DFT results

Q: What does r2SCAN meta-GGA give for SnGeSi2O8 (No. 1) (remark: doubtful: it includes the strain energy of another functional's geometry)?
A: The energy of mixing from GeSiO4 and SnSiO4 in the C2 structure is -0.357 meV/atom.